Q: What does PBEsol+D3(BJ) give for wurtzite GaSb (remark: doubtful: it includes the strain energy of another functional's geometry)?
A: The formation energy is -0.06 eV per atom.
When GaSb (F-43m) is measured, the formation enthalpy is -41.8 kJ/mol (298 K).

Q: What does PET-OMAD-S (machine-learned potential) give for orthorhombic TiPtSi2 (Pmn2_1)?
A: The formation energy is -0.65 eV per atom.

Task: estimate the PET-MAD-S 1.6 (machine-learned potential) result for a 2D sheet of InBiPBr (remark: doubtful: it includes the strain energy of another functional's geometry).
Answer: formation energy -0.30 eV per atom

Q: What does DFT (LDA) give for Mg2TlInH6 (P4/mmm) (1 + 1 superlattice) (remark: doubtful: it includes the strain energy of another functional's geometry)?
A: The formation energy is 0.12 eV per atom.

Task: estimate the DFT-r2SCAN result for a 2D sheet of ordered Zr0.5Ti0.5Br (remark: doubtful: it includes the strain energy of another functional's geometry).
Answer: formation energy -1.04 eV per atom

Task: estimate the DFT (LDA) result for hexagonal ordered W0.5Mo0.5SeS (P-6m2) (2 + 2 superlattice) (remark: doubtful: it includes the strain energy of another functional's geometry).
Answer: formation energy -0.83 eV per atom

Q: What does DFT (LDA) give for monoclinic MnSTe (P2/m) (remark: doubtful: it includes the strain energy of another functional's geometry)?
A: The formation energy is -0.36 eV per atom.

Task: estimate the PET-MAD-S 1.6 (machine-learned potential) result for monoclinic Ta2Mo2CN (P2/m).
Answer: formation energy -0.55 eV per atom

Task: estimate the DFT-PBE result for trigonal ordered NiSe0.5S0.5 (P-3m1) (4 + 4 superlattice).
Answer: formation energy -0.24 eV per atom

Task: estimate the DFT-r2SCAN result for Nb2NO (R-3m) (remark: doubtful: it includes the strain energy of another functional's geometry).
Answer: formation energy -1.43 eV per atom

Task: estimate the PET-OMat-S (machine-learned potential) result for trigonal AgAuNi2Pd2Sn2 (P3m1) (2 + 2 superlattice).
Answer: formation energy -0.04 eV per atom

Q: What does PET-OMat-S (machine-learned potential) give for monoclinic In2BiSbS4 (C2/m)?
A: The formation energy is -0.31 eV per atom.

Task: estimate the DFT-r2SCAN result for orthorhombic ZnSnSbAs (I2_12_12_1) (1 + 1 superlattice).
Answer: formation energy -0.16 eV per atom

Q: What does DFT-PBEsol give for trigonal Li2CuHgSb2 (P3m1) (3 + 3 superlattice)?
A: The formation energy is -0.28 eV per atom.

Q: What does PET-MAD-S 1.6 (machine-learned potential) give for monoclinic ordered Hf1.5Zr0.5SiN (Pm)?
A: The formation energy is -1.19 eV per atom.

Q: What does DFT (LDA) give for monoclinic ordered TaWSe3.5S0.5 (Cm) (1 + 1 superlattice) (remark: doubtful: it includes the strain energy of another functional's geometry)?
A: The formation energy is -0.73 eV per atom.